{"formula": "Nd6Ti8O25", "sg": "C2/c", "xc": "r²SCAN", "remark": "4f moments left out", "magnetization M [μB per atom]": 0.00}
{"formula": "BaIn2PoO6", "sg": "R3", "xc": "HSE", "magnetization M [μB per atom]": 0.00}
{"formula": "Pd2AgSn", "sg": "Fm-3m", "xc": "r²SCAN", "magnetization M [μB per atom]": 0.00}
{"formula": "NaLi2P2", "sg": "I4/mmm", "xc": "r²SCAN", "magnetization M [μB per atom]": 0.00}
{"formula": "SrTiN2", "sg": "P4/nmm", "xc": "r2SCAN+rVV10", "magnetization M [μB per atom]": 0.00}
{"formula": "Zn4SbBr5", "sg": "Pmm2", "xc": "r2SCAN+rVV10", "magnetization M [μB per atom]": 0.00}
{"formula": "Sc2ZrO5", "sg": "P-1", "xc": "r²SCAN", "magnetization M [μB per atom]": 0.00}
{"formula": "ThNI (thorium nitride iodide)", "sg": "P4/nmm", "xc": "optB86b-vdW", "magnetization M [μB per atom]": 0.00}
{"formula": "NaHgSb", "sg": "F-43m", "xc": "r²SCAN", "magnetization M [μB per atom]": 0.00}
{"formula": "TcRh", "sg": "R-3m", "xc": "GGA-PBEsol", "magnetization M [μB per atom]": 0.00}
{"formula": "NaBiTi2O6 (NBT)", "sg": "Pmc21", "xc": "r²SCAN", "magnetization M [μB per atom]": 0.00}
{"formula": "NiAs-type barium monoxide", "xc": "r2SCAN+rVV10", "magnetization M [μB per atom]": 0.00}
{"formula": "TiMo2", "sg": "I4/mmm", "xc": "r²SCAN", "magnetization M [μB per atom]": 0.00}
{"formula": "PbBi2S4", "sg": "Imma", "xc": "r2SCAN+rVV10", "magnetization M [μB per atom]": 0.00}
{"formula": "TlAgCdSe2", "sg": "P63mc", "xc": "r2SCAN+rVV10", "magnetization M [μB per atom]": 0.00}
{"formula": "Rb2GeF6", "sg": "P-3m1", "xc": "r²SCAN", "magnetization M [μB per atom]": 0.00}